Computed values

| crystal | symmetry | functional | result |
|---|---|---|---|
| BaMn2Si2O7 | C2/c | Boltzmann equation in r2SCAN+U | share of the lattice thermal conductivity that is tunnelling between modes at 300 K by the Boltzmann equation in r2SCAN+U 34.14 %; mean width of the phonons, as a share of their frequency, in r2SCAN+U at 300 K 3.8 % |
| AlMoO3 | C2/c | Boltzmann equation in r2SCAN+U | share of the lattice thermal conductivity that is tunnelling between modes at 300 K by the Boltzmann equation in r2SCAN+U 1.32 %; mean width of the phonons, as a share of their frequency, in r2SCAN+U at 300 K 0.7 % |
| Ge3O8Zn2 | P63mc | Boltzmann equation in r2SCAN+U | share of the lattice thermal conductivity that is tunnelling between modes at 300 K by the Boltzmann equation in r2SCAN+U 3.97 %; ratio of the best direction's lattice thermal conductivity to the worst's at 300 K by the Boltzmann equation in r2SCAN+U 1.55; lattice thermal conductivity in its worst direction at 300 K by the Boltzmann equation in r2SCAN+U 7.99 W/(m K); mean width of the phonons, as a share of their frequency, at 300 K by the Boltzmann equation in r2SCAN+U 1.49 %; mean lattice thermal conductivity in r2SCAN+U at 300 K 10.9 W/(m K) |
| MoO6Sc3 | R-3 | Boltzmann equation in r2SCAN+U | share of the lattice thermal conductivity that is tunnelling between modes at 300 K by the Boltzmann equation in r2SCAN+U 4.62 %; mean width of the phonons, as a share of their frequency, at 300 K by the Boltzmann equation in r2SCAN+U 1.19 % |
| Cu2O8Sr5 | I4/mmm | Boltzmann equation in r2SCAN+U | share of the lattice thermal conductivity that is tunnelling between modes at 300 K by the Boltzmann equation in r2SCAN+U 9.13 %; ratio of the lattice thermal conductivity in r2SCAN+U at 300 K in the best direction to that in the worst 1.2; lattice thermal conductivity in r2SCAN+U at 300 K in the worst direction 4.52 W/(m K); mean width of the phonons, as a share of their frequency, in r2SCAN+U at 300 K 2.5 %; mean lattice thermal conductivity at 300 K by the Boltzmann equation in r2SCAN+U 4.81 W/(m K) |
| Mn3O6W | R-3 | Boltzmann equation in r2SCAN+U | share of the lattice thermal conductivity that is tunnelling between modes at 300 K by the Boltzmann equation in r2SCAN+U 32.72 %; mean width of the phonons, as a share of their frequency, in r2SCAN+U at 300 K 6.0 % |
| Cl6HfMg | P-31c | Boltzmann equation in r2SCAN+U+rVV10 | share of the lattice thermal conductivity that is tunnelling between modes at 300 K by the Boltzmann equation in r2SCAN+U 6.78 %; lattice thermal conductivity in its worst direction at 300 K by the Boltzmann equation in r2SCAN+U 0.69 W/(m K); ratio of the lattice thermal conductivity in r2SCAN+U with dispersion forces at 300 K in the best direction to that in the worst 3.53; mean width of the phonons, as a share of their frequency, in r2SCAN+U with dispersion forces at 300 K 3.0 %; mean lattice thermal conductivity at 300 K by the Boltzmann equation in r2SCAN+U 1.87 W/(m K) |
| NiO3Te | Pnma | Boltzmann equation in r2SCAN+U | share of the lattice thermal conductivity that is tunnelling between modes at 300 K by the Boltzmann equation in r2SCAN+U 8.14 %; mean width of the phonons, as a share of their frequency, at 300 K by the Boltzmann equation in r2SCAN+U 2.51 % |
| LiMnO4V | Cmcm | Boltzmann equation in r2SCAN+U | share of the lattice thermal conductivity that is tunnelling between modes at 300 K by the Boltzmann equation in r2SCAN+U 6.77 %; mean width of the phonons, as a share of their frequency, at 300 K by the Boltzmann equation in r2SCAN+U 4.23 % |
| Cu5Na2O14Si4 | P-1 | Boltzmann equation in r2SCAN+U | share of the lattice thermal conductivity that is tunnelling between modes at 300 K by the Boltzmann equation in r2SCAN+U 9.72 %; mean width of the phonons, as a share of their frequency, at 300 K by the Boltzmann equation in r2SCAN+U 1.98 % |
| Bi2NiO6 | P42/mnm | Boltzmann equation in r2SCAN+U | share of the lattice thermal conductivity that is tunnelling between modes at 300 K by the Boltzmann equation in r2SCAN+U 3.00 %; mean width of the phonons, as a share of their frequency, at 300 K by the Boltzmann equation in r2SCAN+U 1.30 % |
| LuO4W | P2/c | Boltzmann equation in r2SCAN+U | share of the lattice thermal conductivity that is tunnelling between modes at 300 K by the Boltzmann equation in r2SCAN+U 4.54 %; mean width of the phonons, as a share of their frequency, at 300 K by the Boltzmann equation in r2SCAN+U 2.08 % |
| CdCu9K2O26V6 | Pm | Boltzmann equation in r2SCAN+U | share of the lattice thermal conductivity that is tunnelling between modes at 300 K by the Boltzmann equation in r2SCAN+U 63.16 %; mean width of the phonons, as a share of their frequency, in r2SCAN+U at 300 K 7.7 % |
| Cu2Cd3(AsO4)4 | P1 | Boltzmann equation in r2SCAN+U | share of the lattice thermal conductivity that is tunnelling between modes at 300 K by the Boltzmann equation in r2SCAN+U 20.78 %; ratio of the best direction's lattice thermal conductivity to the worst's at 300 K by the Boltzmann equation in r2SCAN+U 1.65; lattice thermal conductivity in its worst direction at 300 K by the Boltzmann equation in r2SCAN+U 1.15 W/(m K); mean width of the phonons, as a share of their frequency, at 300 K by the Boltzmann equation in r2SCAN+U 2.97 %; mean lattice thermal conductivity at 300 K by the Boltzmann equation in r2SCAN+U 1.49 W/(m K) |
| Ba2Cu(AsO4)2 | C2/m | Boltzmann equation in r2SCAN+U | share of the lattice thermal conductivity that is tunnelling between modes at 300 K by the Boltzmann equation in r2SCAN+U 9.74 %; mean width of the phonons, as a share of their frequency, at 300 K by the Boltzmann equation in r2SCAN+U 3.12 % |
| CrVO3 | R3c | Boltzmann equation in r2SCAN+U | share of the lattice thermal conductivity that is tunnelling between modes at 300 K by the Boltzmann equation in r2SCAN+U 1.00 %; mean width of the phonons, as a share of their frequency, in r2SCAN+U at 300 K 0.7 % |
| Li2NiO3 | C2/m | Boltzmann equation in r2SCAN+U | share of the lattice thermal conductivity that is tunnelling between modes at 300 K by the Boltzmann equation in r2SCAN+U 4.87 %; ratio of the best direction's lattice thermal conductivity to the worst's at 300 K by the Boltzmann equation in r2SCAN+U 2.00; lattice thermal conductivity in its worst direction at 300 K by the Boltzmann equation in r2SCAN+U 7.37 W/(m K); mean width of the phonons, as a share of their frequency, in r2SCAN+U at 300 K 2.1 %; mean lattice thermal conductivity in r2SCAN+U at 300 K 11.89 W/(m K) |
| orthorhombic CrO4V | - | Boltzmann equation in r2SCAN+U | share of the lattice thermal conductivity that is tunnelling between modes at 300 K by the Boltzmann equation in r2SCAN+U 0.83 %; mean width of the phonons, as a share of their frequency, at 300 K by the Boltzmann equation in r2SCAN+U 0.64 % |
| KV(HPO4)(PO4) | Pc | Boltzmann equation in r2SCAN+U | share of the lattice thermal conductivity that is tunnelling between modes at 300 K by the Boltzmann equation in r2SCAN+U 46.00 %; mean width of the phonons, as a share of their frequency, at 300 K by the Boltzmann equation in r2SCAN+U 6.50 % |
| crednerite CuMnO2 | - | Boltzmann equation in r2SCAN+U | share of the lattice thermal conductivity that is tunnelling between modes at 300 K by the Boltzmann equation in r2SCAN+U 1.00 %; mean width of the phonons, as a share of their frequency, at 300 K by the Boltzmann equation in r2SCAN+U 1.90 % |
| Na3NiO3 | P-1 | Boltzmann equation in r2SCAN+U | share of the lattice thermal conductivity that is tunnelling between modes at 300 K by the Boltzmann equation in r2SCAN+U 17.31 %; mean width of the phonons, as a share of their frequency, at 300 K by the Boltzmann equation in r2SCAN+U 3.95 % |
| Br6FeIr | P-31c | Boltzmann equation in r2SCAN+U+rVV10 | share of the lattice thermal conductivity that is tunnelling between modes at 300 K by the Boltzmann equation in r2SCAN+U 3.35 %; mean width of the phonons, as a share of their frequency, in r2SCAN+U with dispersion forces at 300 K 1.2 % |
| delafossite CuGaO2 | - | Boltzmann equation in r2SCAN+U | share of the lattice thermal conductivity that is tunnelling between modes at 300 K by the Boltzmann equation in r2SCAN+U 0.54 %; ratio of the best direction's lattice thermal conductivity to the worst's at 300 K by the Boltzmann equation in r2SCAN+U 1.69; lattice thermal conductivity in its worst direction at 300 K by the Boltzmann equation in r2SCAN+U 23.17 W/(m K); mean width of the phonons, as a share of their frequency, at 300 K by the Boltzmann equation in r2SCAN+U 1.83 %; mean lattice thermal conductivity at 300 K by the Boltzmann equation in r2SCAN+U 28.46 W/(m K); mean lattice thermal conductivity in r2SCAN+U at 300 K in grains of 20 nm 7.84 W/(m K) |
| Cd2CuO8P2 | P-1 | Boltzmann equation in r2SCAN+U | share of the lattice thermal conductivity that is tunnelling between modes at 300 K by the Boltzmann equation in r2SCAN+U 6.00 %; mean width of the phonons, as a share of their frequency, at 300 K by the Boltzmann equation in r2SCAN+U 2.30 % |